formula & functional & remark & E_ads (vs. isolated atom, negative = bound) [eV] \\
\hline
isolated Mo adatom on a pseudomorphic Ru monolayer on Cu(111) & r²SCAN+rVV10 & this method missed its lab check on metal adatoms; the adatom is partly embedded, or the surface buckles under it; the slab's magnetism may be an artefact; the added element's arrangement is assumed & -6.455 \\
Mo self-adatom on Mo(110) with 25 at.% Sn in the outermost layer & RPBE & the same calculation in r2SCAN+rVV10 missed its lab check on metal adatoms; the added element's arrangement is assumed & -3.978 \\
a single Ru adatom on Ru(0001) & DFT (PBEsol) & the same calculation in r2SCAN+rVV10 missed its lab check on metal adatoms; functionals disagree on its spin & -6.246 \\
a single Ru adatom on Rh(111) with a quarter monolayer of I & RPBE & the same calculation in r2SCAN+rVV10 missed its lab check on metal adatoms; the adatom is metastable, as it's lower once it enters or rearranges the surface; functionals disagree on its spin; the added element's arrangement is assumed & -3.994 \\